DFT results

silver tetrachlorogallate [C2/m] / PBE+D3(BJ) / mean distance from the Ag site to its 6 nearest neighbours 2.742 Å